Simulation summary

NbNOF$_6$ (101) (P-1) | DFT-r2SCAN | surface energy: 0.12 J/m^2
Si$_2$CTe (001) (P-42$_1$m) | DFT-r2SCAN | surface energy: 0.05 J/m^2
Cr$_2$CdTe$_4$ (211) (Fd-3m) | DFT-r2SCAN (remark: may be polar) | surface energy: 0.57 J/m^2
NiMgO$_2$ (001) (P4/mmm) | r2SCAN+U | surface energy: 1.15 J/m^2
KGaSe2 (I-4m2), (110) surface | r2SCAN+rVV10 (remark: may be polar) | surface energy: 0.95 J/m^2
PbCs$_2$Ge (210) (P-42c) | DFT-r2SCAN (remark: perhaps lowered by a distortion) | surface energy: 0.21 J/m^2
Zr$_2$BiO$_2$ (001) (I4/mmm) | DFT-r2SCAN | surface energy: 0.89 J/m^2
Mo$_2$BiLu$_3$O$_{12}$ (21-1) (P2/c) | r2SCAN+U | surface energy: 0.84 J/m^2
In$_3$AgSb$_2$Te$_2$ (001) (P-4m2) | DFT-r2SCAN | surface energy: 0.19 J/m^2
Al$_2$MgGeN$_4$ (120) (Pmn2$_1$) | DFT-r2SCAN | surface energy: 2.14 J/m^2
trifluorophosphine (21-31) (P6$_3$mc) | r2SCAN+rVV10 | surface energy: 0.10 J/m^2
Ti$_4$Li$_2$O$_9$ (11-20) (P3c1) | DFT-r2SCAN | surface energy: 1.25 J/m^2
SnSb$_2$ (0001) (P-3m1) | r2SCAN+rVV10 | surface energy: 0.49 J/m^2
Pt$_4$SrP$_6$ (110) (C2/c) | DFT-r2SCAN (remark: may be polar) | surface energy: 1.36 J/m^2
nitrogen oxide trifluoride (001) (Cc) | r2SCAN+rVV10 | surface energy: 0.09 J/m^2
MgLa$_2$O$_4$ (111) (Pbam) | DFT-r2SCAN | surface energy: 0.75 J/m^2
AlOsP (011) (Aea2) | r2SCAN+rVV10 (remark: may be polar) | surface energy: 1.71 J/m^2
Al$_2$PtRu (102) (P4/mmm) | DFT-r2SCAN | surface energy: 2.08 J/m^2
Ti5MoGa2H2 (P4/mmm), (101) surface | DFT-r2SCAN | surface energy: 2.02 J/m^2
Sn$_2$ZrO$_6$ (310) (Cmmm) | DFT-r2SCAN | surface energy: 1.41 J/m^2
AlOs$_4$Si$_3$ (11-23) (R3) | DFT-r2SCAN | surface energy: 2.48 J/m^2
Ni$_3$Ge (114) (I4/mmm), non-spin-polarized | DFT-r2SCAN (remark: perhaps lowered by a distortion) | surface energy: 1.91 J/m^2
GaCd$_2$AgSe$_2$S$_2$ (010) (Cm) | r2SCAN+rVV10 | surface energy: 0.35 J/m^2
Na2CS3 (C2/c), (10-1) surface | DFT-r2SCAN | surface energy: 0.13 J/m^2
calcium pyrovanadate (101) (P4$_1$2$_1$2) | DFT-r2SCAN | surface energy: 0.65 J/m^2
Ni$_2$ThSi$_2$ (111) (P4/nmm), non-spin-polarized | DFT-r2SCAN | surface energy: 1.84 J/m^2
vanadium(III) oxyhydroxide (01-18) (R3m) | r2SCAN+rVV10 | surface energy: 1.12 J/m^2
Sc$_3$GeB (210) (Pm-3m) | DFT-r2SCAN | surface energy: 1.61 J/m^2
GaCu$_2$Ca (0001) (P6$_3$/mmc) | DFT-r2SCAN | surface energy: 0.92 J/m^2
cesium hexabromotantalate(V) (R-3), (3-2-12)-oriented surface | r2SCAN+rVV10 | surface energy: 0.19 J/m^2
BiNa$_3$Se$_3$ (201) (P2$_1$3) | r2SCAN+rVV10 | surface energy: 0.46 J/m^2
IrRhOs$_2$SrB$_4$ (101) (P2) | DFT-r2SCAN | surface energy: 1.86 J/m^2